When RbAuBr₂ [#166] is calculated with r2SCAN+rVV10, the magnitude of the Au quadrupole coupling constant is 492 MHz and the highest-frequency Au NQR line is 246 MHz.

We ran r²SCAN on BaIrSn [C2/m] and found that its magnitude of the Ir quadrupole coupling constant is 522 MHz and its highest-frequency Ir NQR line is 265 MHz.

We ran r²SCAN on ScAuSb2 [Cm] and found that its magnitude of the Au quadrupole coupling constant is 156 MHz and its highest-frequency Au NQR line is 79.3 MHz.

When CaAu₂Al [#62] is calculated with r²SCAN, the magnitude of the Au quadrupole coupling constant is 334 MHz and the highest-frequency Au NQR line is 185 MHz.